r2SCAN meta-GGA gives RhV$_4$W (C2/m) a shear modulus G of 97.8 GPa, a modulus of elasticity in tension of 258 GPa, a Poisson's ratio ν of 0.32, a volumetric mass density of 9.95 g cm⁻³, a bulk modulus B of 238 GPa and a universal anisotropy factor A$_U$ of 0.11.
r2SCAN+U gives CuCrF5 (C2/c) a pressure coefficient of the band gap dE_g/dP of 33.4 meV/GPa, a theoretical slope of E$_g$ versus the natural logarithm of volume of -2.51 eV, a theoretical V(∂E$_g$^dir/∂V) of -2.51 eV, a normalized volume derivative of the magnetic moment, (V/M)(dM/dV) of 0.03 and a bulk modulus B of 75.1 GPa.
r2SCAN+rVV10 gives CoMnRb$_2$S$_4$ (Fddd) an electronic DOS at the Fermi energy of 0.14 per eV per atom.
r2SCAN meta-GGA predicts that GaMgTm (P$\bar{6}$2m) has an unscreened Drude plasma frequency ħω_p of 1.81 eV, a lowest bare plasma energy over all polarisations of 1.51 eV, a first (lowest) plasmon energy of 13.47 eV, a quasi-static Q$_{LSPR}$ (−ε$_1$/ε$_2$) at 633 nm of 0.09, an opaque-surface solar absorptance α$_{sol}$ of 39 % and a visible light transmittance of a 10 nm film of 17 %.
r2SCAN+rVV10 gives CoIrBi6 (C2/m) an electronic DOS at the Fermi energy of 0.045 per eV per atom.
r2SCAN with spin–orbit coupling predicts that AlCo$_2$Mo (P4/mmm) has a local orbital moment on Co for spin quantisation along the c axis of 0.053 μB and a local orbital moment on Co for spin quantisation along the a axis of 0.048 μB.
r2SCAN meta-GGA predicts that Ca2NiGa3 (P63/mmc) has an average QTAIM charge of Ca of 1.29 e, an average QTAIM charge of Ni of -0.71 e and an average QTAIM charge of Ga of -0.63 e.
r2SCAN+U predicts that CsF$_6$K$_2$Pu (R3) has a fully spin-polarised energy range at the top of the valence band of 4.24 eV and an opposite-spin conduction band edge above the CBM of 0.35 eV.
r2SCAN meta-GGA gives AuNbNi (C2/m) an average Bader volume per Nb atom of 13.7 Å³, an average Bader volume per Ni atom of 12.9 Å³ and an average Bader volume per Au atom of 18.6 Å³.
r2SCAN meta-GGA gives PdSn$_6$Y$_2$ (Cmmm) an Y-4d N(E$_F$) per eV per Y atom of 0.44, a Pd-4d N(E$_F$) per eV per Pd atom of 0.099, a Sn-5s N(E$_F$) per eV per Sn atom of 0.033 and a Sn-5p N(E$_F$) per eV per Sn atom of 0.25.
r2SCAN meta-GGA gives La4MgIn (C2/m) a C46 of -1.2 GPa.
r2SCAN meta-GGA predicts that Ni$_2$ScSi$_4$Y (Amm2) has a (ρλ)_max (worst transport axis) of 19.9 ×10⁻¹⁶ Ω m².
HSE06 hybrid DFT predicts that Au$_4$HfPd$_2$ (C2/m) has a theoretical VBM–CBM gap of 0.00 eV.
r2SCAN meta-GGA gives PdSr$_5$ (Pmma) a volumetric mass density of 3.33 g cm⁻³.
r2SCAN+rVV10 predicts that Cs$_2$Se$_4$TlV (I$\bar{4}$2m) has a hole effective mass in the ab plane of 9.0 m_e and a hole effective mass along the c axis of 0.62 m_e.
r2SCAN meta-GGA gives Cu$_3$SiY$_2$ (Fmmm) a (ρλ)_max (worst transport axis) of 18.1 ×10⁻¹⁶ Ω m².